DFT results

When the (100) surface plane of BaCrS2 (No. 129) (4.5 Å thick film) is calculated with HISS (remark: doubtful), the CBM depth below vacuum is 2.5 eV.
We ran WC on the (100) surface plane of BaCdAsF (No. 129) (13.1 Å thick film) and found that its CBM depth below vacuum is 2.3 eV.
When a thin film exposing the (001) face of CaPtH4 (≈10-Å-thick layer, indices in the ordered crystal's lattice basis) is calculated with HSE12, the CBM depth below vacuum is 4.2 eV.
We ran HSEsol on the (101) surface of K2SCl4Br2 (I4/m) (11.3 Å film) and found that its CBM depth below vacuum is 4.0 eV.
When the (010) surface plane of Mg2GeO4 (magnesium orthogermanate) (No. 55) (9.0 Å thick film) is calculated with DFT (PBEsol), the CBM depth below vacuum is 3.3 eV.
We ran PBEsol+D3(BJ) on the (001) surface plane of LaSbO4 (lanthanum orthoantimonate) (No. 15) (10.2 Å thick film) and found that its CBM depth below vacuum is 3.5 eV.
When the (100) surface plane of CdSn4Se5 (No. 87) (9.3 Å thick film) is calculated with r2SCAN meta-GGA, the CBM depth below vacuum is 3.6 eV.
We ran HSEsol on a sheet of TiSn3S2Se6 and found that its CBM depth below vacuum is 5.7 eV.
When the (11-20) surface plane of ordered Hg0.2Zn0.8S0.4Te0.6 (No. 160) (8.3 Å thick film) is calculated with mBEEF, the CBM depth below vacuum is 4.0 eV.
We ran HSEsol on the (10-10) surface of Cd3SSe2 (P63mc) (11.0 Å film) and found that its CBM depth below vacuum is 4.3 eV.
When the (11-20) surface plane of ordered Cd0.25Zn0.75S0.5Te0.5 (No. 156) (8.3 Å thick film) is calculated with r²SCAN+SOC, the CBM depth below vacuum is 3.6 eV.
We ran r2SCAN meta-GGA on the (010) surface of SrCaZnAs2 (Cmc21) (8.2 Å film) and found that its CBM depth below vacuum is 1.8 eV.